First-principles data

Task: estimate the r2SCAN, from the optical spectrum result for In3CdBa in No. 119.
Answer: intraband plasma frequency 4.24 eV

Task: estimate the PBEsol, fully quasi-harmonic result for HfTiC2 in R-3m.
Answer: PBEsol orientation-averaged coefficient of linear thermal expansion α at 300 K in the full quasiharmonic approximation 6.0 10⁻⁶/K

Q: What does DFT (r2SCAN) give for PbCaBr4 in No. 18?
A: The m*_DOS,e is 2.44 mₑ, the effective electron mass mn* in the direction of lowest mass is 1.10 mₑ, the largest principal value of the conduction-band effective mass tensor is 1.61 mₑ, the CB to CB+1 separation ΔE at the CBM k-point is 0.22 eV, the density of states effective mass of holes mdh is 2.83 mₑ and the minimum eigenvalue of the hole effective-mass tensor is 1.17 mₑ.

Q: What does r2SCAN+rVV10 give for KNaReH9 in P-62m?
A: The density is 3.54 g/cm3, the formation energy with respect to competing phases is 5 meV per atom and the cohesive energy Ec is 2.90 eV per atom.

Q: What does r2SCAN+rVV10 give for BaCsP in No. 194?
A: The density is 4.93 g/cm3 and the cohesive energy Ec is 3.06 eV per atom.

Task: estimate the DFT (PBEsol) result for Hf2ReRh in Fm-3m.
Answer: total magnetic moment per atom 0.00 μ_B/atom

Q: What does DFT (r2SCAN) give for Na2TaN2 in P-3m1?
A: The density is 5.58 g/cm3, the formation energy with respect to competing phases is 63 meV per atom, the cohesive energy Ec is 4.77 eV per atom and the total DOS at the Fermi energy is 0.22 per eV per atom.

Q: What does DFT (r2SCAN) give for Lu6YOs3 in Pmma (no spin)?
A: The V/N is 24.1 Å³ per atom.

Q: What does DFT (r2SCAN) give for ZnSr6H12Br2 in No. 147?
A: The calculated band gap Eg is 3.30 eV.

Q: What does a fit to the RPA's screening (on r2SCAN's bands) give for MgCs2H4 in No. 139?
A: The range-separation parameter is 1.19 Å⁻¹.

Q: What does DFT (r2SCAN) give for TcTiB4 in No. 71?
A: The total magnetic moment per atom is 0.00 μ_B/atom.

Q: What does hybrid DFT (HSE06) give for GaNH3F2 in No. 1?
A: The calculated band gap Eg is 5.02 eV.

Task: estimate the r2SCAN+rVV10 result for La3Ge4Br in P-4m2.
Answer: density 6.09 g/cm3, formation energy with respect to competing phases 56 meV per atom, cohesive energy Ec 4.90 eV per atom and total DOS at the Fermi energy 0.20 per eV per atom

Task: estimate the DFT (r2SCAN) result for NbPd3In2 in P4/mmm.
Answer: V/N 17.0 Å³ per atom

Task: estimate the hybrid DFT (HSE06) result for Zn2CaO3 in No. 31.
Answer: total magnetic moment per atom 0.00 μ_B/atom

Q: What does DFT (r2SCAN) give for bismuth orthoborate in No. 9?
A: The electron effective mass is 0.92 mₑ.